Crystal, Symmetry, Theory, Remark, "Residual resistivity per at.% excess Pt (dilute limit, Pt interstitials as the compensating defect) [μΩ·cm]"
platinum dialuminide (PtAl2), #225, RPBE + defect scattering theory, not checked against measurements; spin-orbit coupling would change it, 6.31